DFT results

Calculations on the gas-phase reaction BiF3 → BiF2 + F with a collision-limit estimate on r2SCAN-D4//PBE0-D3(BJ) (remark: not checked against measurements) yield an upper bound on log10(k∞/s⁻¹) at 200 °C of -30.7, an upper bound on log10(k∞/s⁻¹) at 300 °C of -22.4 and an upper bound on log10(k∞/s⁻¹) at 400 °C of -16.5.